At the r2SCAN+U level, Co$_2$(TeO$_3$)F$_2$ (space group Pnma, orthorhombic) (at 300 kelvin) shows a cubic forces at classical thermal displacements percent of harmonic of 17, a four phonon percent of heat carrying phonons scattering of 5 and a tunnelling percent of conductivity of 11.

At the r2SCAN level, infinite-layer SrCuO2 (space group P4/mmm) (at 300 K) shows a cubic forces at classical thermal displacements percent of harmonic of 20, a four phonon percent of heat carrying phonons scattering of 7 and a tunnelling percent of conductivity of 2.

According to r2SCAN, Mg$_2$GeS$_4$ (space group I$\bar{4}$2m, tetragonal) (at 300 kelvin) has a cubic forces at classical thermal displacements percent of harmonic of 18, a four phonon percent of heat carrying phonons scattering of 10 and a tunnelling percent of conductivity of 2.

According to r2SCAN, Ta$_2$Ru$_3$Sn$_2$ (space group R3m, rhombohedral) (at 300 kelvin) has a cubic forces at classical thermal displacements percent of harmonic of 12, a four phonon percent of heat carrying phonons scattering of 2 and a tunnelling percent of conductivity of 1.

According to r2SCAN+U, NiSeO$_4$·H$_2$O (space group C2/c, monoclinic) (at 300 kelvin) has a cubic forces at classical thermal displacements percent of harmonic of 17, a four phonon percent of heat carrying phonons scattering of 23 and a tunnelling percent of conductivity of 8.

At the r2SCAN+U level, FeIn(AsO$_4$)$_2$ (space group I$\bar{4}$m2, tetragonal) (at 300 kelvin) shows a cubic forces at classical thermal displacements percent of harmonic of 14, a four phonon percent of heat carrying phonons scattering of 10 and a tunnelling percent of conductivity of 16.

At the r2SCAN level, lithium disilicate (Li$_2$Si$_2$O$_5$) (space group Ccc2, orthorhombic) (at 600 kelvin) shows a cubic forces at classical thermal displacements percent of harmonic of 20, a four phonon percent of heat carrying phonons scattering of 24 and a tunnelling percent of conductivity of 23.

According to r2SCAN, LaCuTeS (space group P2$_1$/c, monoclinic) (at 300 kelvin) has a cubic forces at classical thermal displacements percent of harmonic of 20, a four phonon percent of heat carrying phonons scattering of 9 and a tunnelling percent of conductivity of 8.